Crystal  Case  Functional  Remark  Energy relative to the preferred form with site symmetry -43m [eV]  Mean nearest-neighbor distance of Si [Å]  Shortest nearest-neighbor distance of Si [Å]  Longest nearest-neighbor distance of Si [Å]  Displacement of Si from the lattice site [Å]  Magnetic moment per dopant [μB]
F-43m AlP host with silicon incorporated at 1.56% of the phosphorus lattice positions (3.8×10²⁰ cm⁻³)  periodic array of neutral dopants, at the undoped r2SCAN lattice, a competing form, site symmetry 3m  r²SCAN  not checked against measurements  -0.02  2.443  2.407  2.551  0.09  1